DFT results

Compound & System & Theory & Remark & Result \\
\hline
bare amorphous InGaZnO4 & surface Ga atom (bonded to 3 O, and to O of the adsorbate; 2.0 Å below the adsorbate-free surface's top heavy atom) beside intact adsorbed hexafluoroacetylacetone (enol), coverage 0.86 per nm² & PBEsol ΔSCF on r2SCAN+rVV10 geometries & its lab check passed, but had no case like this; one small patch, and a learned potential made the glass; at best metastable, as a reacted form is lower; a bond of the surface opens & XPS chemical shift of Ga 2p3/2 from the substrate component 0.66 eV \\
amorphous SiO$_2$ with a surface OH density of 4.1 nm⁻² & C atom (in C3H8HfN; bonded to 3 H and C) of the adsorbed product of the step O-H* + (O)2Hf(NEtMe)2* → (O)3Hf(NEtMe)* + HNEtMe (earlier: Hf(NEtMe)4 binds at O-H and loses NEtMe as HNEtMe, then the grafted group loses NEtMe as HNEtMe to another O-H), coverage 0.69 per nm² & PBEsol ΔSCF on r2SCAN+rVV10 geometries & its lab check passed, but had no case like this; one small patch, and a learned potential made the glass; the surface is metastable, as it has a lower form; the product may have lower forms & C 1s XPS peak position on a binding-energy scale zeroed at the adsorbate-free surface's vacuum level and calibrated with one measured line 290.44 eV \\
free-standing (111) slab of polar orthorhombic (Pca21) HfO$_2$ with 5 cation layers & polar axis c, with 2 × (O replaced by 2 F) on each face per 45 Å² cell & r2SCAN+rVV10 & not checked against measurements; it may have no barrier to the lower form; only metastable & mean d(M–O_4c) at the P⁺ surface 2.19 Å; mean net Bader charge of O coordinated to 4 metal atoms at the positive polar face -1.34 e \\
reaction dmpd* → CH3C(CH2)CC(CH2)CH3* + H* on Ru(10-11) & dmpd: 2,4-dimethylpentadienyl & RPBE//rev-vdW-DF2 & not checked against measurements & reaction energy relative to isolated adsorbed species, without coadsorbate interactions -0.42 eV \\